Simulation summary

Task: estimate the DFT (PBEsol) result for Sn3Ge3P7N (P-6).
Answer: mass density 3.818 g/cm³, average nearest-neighbor distance 2.252 Å, unit cell dimension a 10.34 Å, c 3.783 Å, mean nearest-neighbour (NN) distance of nitrogen for a coordination number of 3 1.880 Å and mean nearest-neighbour (NN) distance of phosphorus for a coordination number of 3 2.439 Å

Task: estimate the DFT (r2SCAN) result for the (010) surface of TiPtCuAl3 (Amm2) (5.5 Å film).
Answer: work function Φ 4.19 eV

Q: What does r2SCAN+D4 give for Zn3Mg2Te5 (010) (R3m) (4.4 Å film)?
A: The EA is 2.71 eV.

Task: estimate the DFT (PBE) result for Sn2SiGe (110) (Imm2) (8.3 Å film, hydrogen-capped).
Answer: film thickness t between the outermost non-hydrogen atom centers 7.696 Å and shortest distance between non-H atoms 2.440 Å